Calculated properties

Crystal, Symmetry, Case, Theory, Remark, Result
wurtzite AlN:Mg (6.25% of cation sites) with compensating N vacancies (2.08% of N sites), -, "fully relaxed, single Al₄₅Mg₃N₄₇ SQS", DFT-PBEsol, the same calculation in r2SCAN+rVV10 missed its lab check, electromechanical coupling kt² 9.5 %
methyl-functionalized amorphous SiO₂ (model of SiOCH) with 2.8 Si-CH₃/nm² and 1.4 OH/nm², -, "reaction O-H* + Ru(EtCp)2 → O-Ru(EtCp)* + EtCpH (Ru(EtCp)2 = bis(ethylcyclopentadienyl)ruthenium) at a full inhibitor layer of butanoic acid (bound by nPrCOOH + OH* → C4H7O2* + H2O; 0.7 per nm²), slab cell with a surface area of 1.45 nm²", r2SCAN+rVV10, one patch of a glass that a learned potential made; the slab may have a lower form, Bader charge of the reacting O atom at the transition state -1.45 e; Bader charge of the reacting H atom at the transition state 0.42 e; Bader charge of the reacting Ru atom at the transition state 0.81 e; Bader charge of the reacting C atom at the transition state -0.18 e
Zr₅Sn₄, P6₃/mcm, r2SCAN-optimized geometry, hybrid DFT (HSE06), -, "product ρλ of resistivity and mean free path (constant mean free path, along a) 30.9 ×10⁻¹⁶ Ω m²; product ρλ of resistivity and mean free path (constant mean free path, along c) 15.3 ×10⁻¹⁶ Ω m²; product ρλ of resistivity and mean free path (constant mean free path, from the conductivity's mean over directions) 23.1 ×10⁻¹⁶ Ω m²"
amorphous In-Ga oxide (In:Ga = 1:5), -, "O atom (bonded to 3 Ga; 2.79 Å from the defect) at interstitial H (charge -1; as H on metal; nearest metals Ga at 1.6 Å, Ga at 2.6 Å, Ga at 3.1 Å, Ga at 3.2 Å and Ga at 3.3 Å)", HSE06 on r2SCAN geometries, such values missed their lab check; a learned potential made the glass; usually not the lowest form at this charge, quadrupole coupling C_Q of ¹⁷O 5.58 MHz
an isolated pair of neutral C and Sr atoms, -, "lowest electronic state found, relative to the separate atoms", scalar-relativistic LDA, not checked against measurements, interaction energy (1.5 Å apart) 1.740 eV; interaction energy (1.6 Å apart) 0.305 eV; interaction energy (1.8 Å apart) -1.135 eV; interaction energy (2 Å apart) -2.055 eV
amorphous In-Ga-Zn-O (In:Ga:Zn = 3:1:2), -, "O atom (neighbours Zn at 2.08 Å (which has 4 O), In at 2.17 Å (5 O), In at 2.25 Å (6 O), In at 2.27 Å (6 O); 2.4 Å from the defect) at interstitial H (charge 0; as H on metal; nearest metals In at 2.4 Å, Zn at 2.7 Å, Zn at 2.8 Å, Zn at 3.0 Å and In at 3.1 Å)", DFT (r2SCAN), a learned potential made the glass; the structure isn't a minimum in HSE06; this form is never the stable one in HSE06, isotropic ¹⁷O hyperfine coupling -24.9 MHz; principal ¹⁷O hyperfine value (smallest in size) -12.2 MHz; principal ¹⁷O hyperfine value (middle in size) -12.3 MHz; principal ¹⁷O hyperfine value (largest in size) -50.2 MHz
gaseous SnMe(OMe)⁺, -, "doublet, cation of: methoxo(methyl)tin", ωB97X-D3(BJ), -, Sn-C distance (center to ligand) 2.208 Å; Sn-O distance 1.896 Å; C-Sn-O angle 104 degrees
O interstitial in amorphous Ga-Zn-O (Ga:Zn = 1:5), -, "at a site where it relaxes in charge state 0 to a peroxide ion, with O–Zn bonds of 2.03 and 2.04 Å on one O and 1.90 and 2.16 Å on the other", DFT (r2SCAN), "a learned potential made the glass; not checked against measurements, and a related check on crystals missed; the RPA puts such levels lower in energy; one site in one model", transition level below conduction band (0/-2) 1.15 eV